DFT results

* beta-gallium oxide (space group C2/m), Li_{Ga}-Zr_{Ga} associate, charge +1, spin 1, on the Ga site with 4 O at a mean 1.84 Å and the Ga site with 6 O at a mean 2.00 Å, about C1 symmetry, nucleus: Ga with 4 O at 1.81 to 1.89 Å, 3.54 Å from the atom with the most spin: DD-PBE0 on HSE06 geometries (remark: the isotropic part lacks core polarization) Fermi contact term for ⁶⁹Ga -40.3 MHz, Ga-69 dipolar hyperfine constant A_dip (A∥ = A_iso + 2A_dip) 0.69 MHz